DFT results

HSE06 predicts that Cr in an interstitial position in TiZrPb2O6 (R3m, no. 160) (remark: this charge state isn't settled) has a distance from the Cr atom to its nearest neighbour, O (charge +4) of 1.83 Å, a distance from the Cr atom to its nearest neighbour, O (charge +3) of 1.92 Å and a distance from the Cr atom to its nearest neighbour, O (charge +2) of 1.97 Å.

DD-RSH-CAM gives a Cr substitutional on Hf in monoclinic HfO2 a distance from the Cr atom to its nearest neighbour, O (charge +1) of 1.81 Å, a displacement of the Cr atom from the lattice site (charge +1) of 0.33 Å, a distance from the Cr atom to its nearest neighbour, O (charge 0) of 1.78 Å, a displacement of the Cr atom from the lattice site (charge 0) of 0.27 Å, a distance from the Cr atom to its nearest neighbour, O (charge -1) of 1.91 Å and a displacement of the Cr atom from the lattice site (charge -1) of 0.26 Å.

r2SCAN predicts that Cr in an interstitial position in tetragonal TiPbO3 (P4mm, no. 99) has a distance from the Cr atom to its nearest neighbour, O (charge +5) of 1.81 Å, a distance from the Cr atom to its nearest neighbour, O (charge +4) of 1.87 Å, a distance from the Cr atom to its nearest neighbour, O (charge +3) of 1.90 Å and a distance from the Cr atom to its nearest neighbour, O (charge +2) of 1.93 Å.

DD-RSH-CAM predicts that Cr in an interstitial position in baddeleyite (ZrO2) has a distance from the Cr atom to its nearest neighbour, O (charge +4) of 1.79 Å, a distance from the Cr atom to its nearest neighbour, O (charge +3) of 1.89 Å, a distance from the Cr atom to its nearest neighbour, O (charge +2) of 1.94 Å, a distance from the Cr atom to its nearest neighbour, O (charge +1) of 1.97 Å, a distance from the Cr atom to its nearest neighbour, O (charge 0) of 1.97 Å and a distance from the Cr atom to its nearest neighbour, O (charge -1) of 1.99 Å.

r2SCAN gives a Cr substitutional on Ga in alpha-Ga2O3 (R-3c, no. 167) a distance from the Cr atom to its nearest neighbour, O (charge 0) of 1.96 Å and a displacement of the Cr atom from the lattice site (charge 0) of 0.09 Å.

r2SCAN predicts that Cr on La's site in hexagonal La2O3 (P-3m1) has a distance from the Cr atom to its nearest neighbour, O (charge +3) of 1.64 Å, a displacement of the Cr atom from the lattice site (charge +3) of 0.74 Å, a distance from the Cr atom to its nearest neighbour, O (charge +2) of 1.67 Å, a displacement of the Cr atom from the lattice site (charge +2) of 0.75 Å, a distance from the Cr atom to its nearest neighbour, O (charge +1) of 1.78 Å and a displacement of the Cr atom from the lattice site (charge +1) of 0.72 Å.

HSE06 predicts that a Cr substitutional on Ta in B-Ta2O5 has a distance from the Cr atom to its nearest neighbour, O (charge -2) of 1.89 Å and a displacement of the Cr atom from the lattice site (charge -2) of 0.13 Å.

DD-RSH-CAM gives Cr on Li's site in ferroelectric LiNbO3 (R3c) a distance from the Cr atom to its nearest neighbour, O (charge +4) of 1.94 Å, a displacement of the Cr atom from the lattice site (charge +4) of 0.27 Å, a distance from the Cr atom to its nearest neighbour, O (charge +2) of 1.98 Å, a displacement of the Cr atom from the lattice site (charge +2) of 0.21 Å, a distance from the Cr atom to its nearest neighbour, O (charge +1) of 1.96 Å and a displacement of the Cr atom from the lattice site (charge +1) of 0.23 Å.

HSE06 gives a Cr substitutional on Hf in ordered Hf0.5Zr0.5O2 (P21, no. 4) (ordered alloy) a distance from the Cr atom to its nearest neighbour, O (charge -1) of 1.95 Å, a displacement of the Cr atom from the lattice site (charge -1) of 0.29 Å, a distance from the Cr atom to its nearest neighbour, O (charge -2) of 2.03 Å and a displacement of the Cr atom from the lattice site (charge -2) of 0.20 Å.

DD-RSH-CAM predicts that a Cr substitutional on Ba in tetragonal TiBaO3 (P4mm, no. 99) (remark: the perfect host is probably unstable at 0 K) has a distance from the Cr atom to its nearest neighbour, O (charge +3) of 1.51 Å, a displacement of the Cr atom from the lattice site (charge +3) of 1.24 Å, a distance from the Cr atom to its nearest neighbour, O (charge +1) of 1.85 Å, a displacement of the Cr atom from the lattice site (charge +1) of 1.22 Å, a distance from the Cr atom to its nearest neighbour, O (charge 0) of 2.02 Å and a displacement of the Cr atom from the lattice site (charge 0) of 1.24 Å.

DD-RSH-CAM predicts that Cr on Be's site in wurtzite BeO (P63mc) (remark: this charge state isn't settled) has a distance from the Cr atom to its nearest neighbour, O (charge -4) of 1.95 Å and a displacement of the Cr atom from the lattice site (charge -4) of 0.09 Å.

r2SCAN predicts that Cr on Zn's site in wurtzite ZnO (P63mc) has a distance from the Cr atom to its nearest neighbour, O (charge +2) of 1.79 Å, a displacement of the Cr atom from the lattice site (charge +2) of 0.02 Å, a distance from the Cr atom to its nearest neighbour, O (charge +1) of 1.89 Å and a displacement of the Cr atom from the lattice site (charge +1) of 0.08 Å.

HSE06 predicts that a Cr substitutional on Sn in rutile SnO2 (remark: this charge state isn't settled) has a distance from the Cr atom to its nearest neighbour, O (charge +2) of 1.68 Å, a displacement of the Cr atom from the lattice site (charge +2) of 0.27 Å, a distance from the Cr atom to its nearest neighbour, O (charge +1) of 1.89 Å and a displacement of the Cr atom from the lattice site (charge +1) of 0.00 Å.

DD-RSH-CAM gives interstitial Cr in MgAl2O4 spinel (Fd-3m) a distance from the Cr atom to its nearest neighbour, O (charge -3) of 1.90 Å.

r2SCAN gives Cr on Te's site in alpha-TeO2 (P41212) a distance from the Cr atom to its nearest neighbour, O (charge +2) of 1.56 Å, a displacement of the Cr atom from the lattice site (charge +2) of 0.44 Å, a distance from the Cr atom to its nearest neighbour, O (charge +1) of 1.65 Å, a displacement of the Cr atom from the lattice site (charge +1) of 0.39 Å, a distance from the Cr atom to its nearest neighbour, O (charge 0) of 1.66 Å and a displacement of the Cr atom from the lattice site (charge 0) of 0.36 Å.

r2SCAN predicts that interstitial Cr in alpha-quartz GeO2 (P3121) (remark: this charge state isn't settled) has a distance from the Cr atom to its nearest neighbour, O (charge +5) of 1.67 Å, a distance from the Cr atom to its nearest neighbour, O (charge +3) of 2.00 Å, a distance from the Cr atom to its nearest neighbour, O (charge +2) of 2.02 Å and a distance from the Cr atom to its nearest neighbour, O (charge 0) of 1.85 Å.